Computed values

Crystal  Space group  Case  Theory  Remark  Result
Rh₂CoAl₄  R3̄m, #166  -  optPBE-vdW  -  formation energy -0.77 eV atom⁻¹
Au₃Zn₂Al  Cmmm, #65  at 7.5 gigapascals  r2SCAN  -  lattice parameter a 4.417 Å; cell length b 13.25 Å; cell parameter along the c axis 3.074 Å; crystallographic density D_x 13.82 g/cm3; ⟨d_NN⟩ 2.672 Å; shortest Au–neighbor distance in the first coordination shell 2.653 Å
Cu₂NiSiO₄  P2/m, #10  -0.8% [001] uniaxial strain  PBE0  without LO-TO splitting  highest Γ-point phonon frequency 814 cm^-1
CdIn₂GeSbAs₃  Cm, #8  -  PBEsol  -  G_Hill 25.00 GPa; Hill-averaged Young's modulus 64.98 GPa; highest zone-center phonon frequency of the computed cell 247.7 cm^-1; excess enthalpy over a mechanical mixture of I4̄2m CdIn₂GeAs₄ and I4̄2m CdIn₂GeSb₄ 11.16 meV atom⁻¹; Hill-averaged Poisson ratio 0.299; longitudinal wave speed c_L in a polycrystal 3.937 km/s
ZnCd₃Te₃Se  R3m, #160  -  PBEsol  doubtful  static relative permittivity 12.1
WAl₂Cu  P4/mmm, #123  -  HSE06  -  near-Fermi-level density of states (DOS, window half-width ≈ 0.2 eV) 0.385 states/eV per atom
IrCuSn₄  P4/mmm, #123  -  PET-OMat-S (machine-learned potential)  -  formation energy -0.13 eV atom⁻¹
CaEu2La3Zn3In3  Imm2  -  PBEsol  -  net magnetic moment μ 1.22 μ_B/atom
YCd₂SbO₆  R3, #146  -  HSE06+BSE  -  index of refraction n at a wavelength of 589 nm accounting for electron-hole attraction 2.083
Cs₂Ba₂BiSb  P4̄m2, #115  -  r2SCAN  -  mean atomic volume 54.0 Å^3/atom
KZrNO₅  C2/c, #15  -  optPBE-vdW  -  mean atomic volume 12.8 Å^3/atom
LaHfP₂  R3̄m, #166  -  HSE06  -  theoretical VBM–CBM gap 0.00 eV